First-principles data

NO on Ru(0001) in the presence of preadsorbed EtCp (1.9 ligands/nm²), slab area 1.59 × 10⁻¹⁴ cm² per cell by rev-vdW-DF2 (remark: this method missed its lab check on clean surfaces; the clean surface's cell may differ in width) -> adsorption energy penalty vs. the clean surface (positive = weaker binding) -0.14 eV